DFT results

bare Ru(0001), tricarbonyl(trimethylenemethane)ruthenium adsorbed on a full inhibitor layer of acetone (bound by acetone → C3H5O* + ½ H2; 4.4 per nm²), less one molecule per cell,, 1.57 nm² cell by r²SCAN+rVV10 (remark: it binds more strongly between the inhibitors) → interatomic distance of the closest molecule–inhibitor hydrogen–hydrogen pair 2.15 angstrom, height of the precursor Ru atom above the topmost heavy atom of the undisturbed layer 2.1 angstrom, Bader charge of the adsorbate -0.03 e